Calculated properties

Zr6RuBi2 (P-62m), spin-orbit: if heavy
functional: Eliashberg theory (on r2SCAN's linear response, with PBEsol's spin-orbit correction)
isotropic Migdal–Eliashberg critical temperature: 7.5 K
anisotropic Eliashberg Tc with the r2SCAN functional (incl. SOC correction, if any): 7.8 K
electron-phonon interaction constant λ: 1.19
α²F-weighted log-average phonon energy from r2SCAN, including any correction for SOC: 8.3 meV
linear specific heat coefficient γel (r2SCAN, incl. any SOC correction): 39.82 mJ/(mol K²)
London magnetic penetration depth of the defect-free crystal (r2SCAN plus any SOC correction): 99 nm

Ti4CN3 (Pm-3m)
functional: isotropic Eliashberg theory in PBEsol
isotropic Migdal–Eliashberg critical temperature: 3.6 K